compound	symmetry	system	method	remark	result
CaLa2AgAl3Ge2	Amm2	-	DFT-PBEsol	-	lowest zone-centre optic mode frequency (negative when imaginary) 78.64 cm^-1; electron-phonon coupling constant λ 0.589; electronic mean free path at T = 300 K 3.442 nm
In3GaP3As	Pm	at 4 GPa	N12-SX	-	computed band-gap energy 1.7 eV
MgTiIrTl	F-43m	-	SCAN+rVV10	-	formation enthalpy -0.3 eV atom⁻¹
CaAgCuSi2	I-4m2	under 4.5 GPa	hybrid DFT (HSE06)	-	density of electronic states g(E) within roughly 0.2 eV on either side of the Fermi level 0.241 states/eV per atom
CsRbK2Cl4	P2/m	-	WC	-	formation enthalpy -2.3 eV atom⁻¹
Hf3Te2	I4/mmm	biaxially strained by +1.5% in the (001) plane, cell otherwise fixed	r²SCAN-L	-	density of electronic states g(E) within roughly 0.2 eV on either side of the Fermi level 0.509 states/eV per atom
SrPdAuSi2	I-4m2	-1.2% uniaxial strain parallel to [110]	hybrid DFT (HSE06)	doubtful: the k-mesh, or the interpolation on it, may be too coarse	E_strain 0.736 meV/atom; uniaxial tensile stress (negative in compression) -0.944 GPa
Sr2AlBiO6	I4/m	-	DFT (r2SCAN)	without LO-TO splitting	ω_max(Γ) 730 cm^-1
Hg2Br3I	Cm	under 2 GPa	DFT (LDA)	doubtful	lowest zone-centre optic mode frequency (negative when imaginary) 24.86 cm^-1
Sr3Al2As4	C2/m	-	PET-OMAD-S (machine-learned potential)	-	shear modulus (VRH average) 18.08 GPa; polycrystalline Young's modulus (Hill) 46.48 GPa; VRH Poisson's ratio 0.286; speed of sound (longitudinal, polycrystalline) 3.693 km/s; speed of sound (shear waves, polycrystal) 2.023 km/s; ΘD (elastic) 227.4 K
ZrSi2CGe2	Imm2	+1.5% biaxial strain in the (100) plane	DFT (r2SCAN)	-	maximum first-shell bond length around germanium 2.499 angstrom; strain component in the direction normal to (100) -0.816 %
L12 TaCo3	Pm-3m	+0.75% biaxial strain in the (001) plane	EAM (force field)	-	E_strain 0.964 meV/atom; average in-plane normal stress (+ tensile, − compressive) 1.644 GPa
MoPdZn2	P4/mmm	-	hybrid DFT (HSE06)	-	computed band-gap energy 0.0 eV
ZrSnO4	I41/a	-	DFT (LDA)	-	computed band-gap energy 3.2 eV
B20 ReSi	-	-	DFT-PBEsol	-	density of electronic states g(E) within roughly 0.2 eV on either side of the Fermi level 0.638 states/eV per atom
SO2	Ima2	-	DFT-PBEsol	-	lowest zone-centre optic mode frequency (negative when imaginary) -30.07 cm^-1